Computed values

We ran LDA on the neutral point defect Cr_{Se} in CrAsSe in No. 29 (24-atom supercell) (remark: doubtful) and found that its total magnetic moment per cell is 20.06 μ_B and its highest spin magnetic moment among all atomic sites is 3.522 μ_B.
When the point defect Sb_{Cu} in 2H-CuYO2 in No. 194 (1/8 substitution) is calculated with r2SCAN (remark: doubtful: the moment doesn't fit the electron count, so bands are partly filled on this k-mesh), the total magnetic moment per cell is 1 μ_B and the highest spin magnetic moment among all atomic sites is 0.148 μ_B.
When a neutral Se vacancy in Mo2S2SeTe in P-6m2 (36-atom cell) is calculated with TASK, the total magnetic moment per cell is 0.077 μ_B and the highest spin magnetic moment among all atomic sites is 0.016 μ_B.
When F substituting for O (site 4 of 12) in BaPdI4O12 in P1 (8.33% F) is calculated with WC, the total magnetic moment per cell is 1 μ_B and the highest spin magnetic moment among all atomic sites is 0.423 μ_B.
When Be substituting for Si (site 1 of 2) in SiO2 in P-1 (1 in 12) is calculated with r2SCAN, the total magnetic moment per cell is 2 μ_B and the highest spin magnetic moment among all atomic sites is 0.394 μ_B.
When Ru substituting for Sn in SnS2 in I41/amd (1 in 8) is calculated with PBEsol (remark: doubtful: the moment doesn't fit the electron count, so bands are partly filled on this k-mesh), the total magnetic moment per cell is 1.324 μ_B and the highest spin magnetic moment among all atomic sites is 0.639 μ_B.
We ran PBEsol on Mg substituting for Ag in Rb2AgFeF6 in Fm-3m (1 in 4) (remark: not the ground state; doubtful) and found that its total magnetic moment per cell is 19 μ_B.
We ran r2SCAN on the point defect N_{O} in Be2FrBO3F2 in No. 155 (1/12 substitution) and found that its total magnetic moment per cell is 1 μ_B and its highest spin magnetic moment among all atomic sites is 0.494 μ_B.
When the point defect P_{O} in magnetite (iron(II,III) oxide) (12.5% P doping) is calculated with r2SCAN+SOC (remark: doubtful: the cells may be in different spin or electronic states, so their differences needn't come from the stated change), the total magnetic moment per cell is 17 μ_B.
When the point defect Hg_{Na} (6-fold site) in W4LaNa5O16 in No. 88 (1/10 substitution) is calculated with r2SCAN+rVV10, the total magnetic moment per cell is 1 μ_B and the highest spin magnetic moment among all atomic sites is 0.425 μ_B.
When the point defect W_{Ca} in Ga4CaO7 in No. 15 (1/4 substitution) is calculated with LDA (remark: doubtful: the moment doesn't fit the electron count, so bands are partly filled on this k-mesh), the total magnetic moment per cell is 2.936 μ_B and the highest spin magnetic moment among all atomic sites is 2.371 μ_B.
We ran PBEsol+SOC on the point defect Gd_{In} (4-fold site) in indium monotelluride (InTe) in No. 140 (1/16 substitution) (remark: doubtful) and found that its total magnetic moment per cell is 6.885 μ_B, its highest spin magnetic moment among all atomic sites is 6.701 μ_B and its highest atom-resolved orbital moment mL in absolute value is 0.162 μ_B.